crystal, case, functional, remark, (-1/-2) charge transition level above the VBM of In0.5Ga0.5As [eV]
"As dangling bond (backed by one As, one Ga and one In) with added Cl near the interface of Al2O3 on As-terminated In0.5Ga0.5As(001)", "0.9 Å into the In0.5Ga0.5As from interface 1, the upper As-terminated (001) face of In0.5Ga0.5As against Al2O3", HISS, one site in one model; a lower structure may be missing; the passivant doesn't stay bonded at the defect; the defect moves or rebonds away from this site; the same calculation in HSE06 missed its lab check, 0.58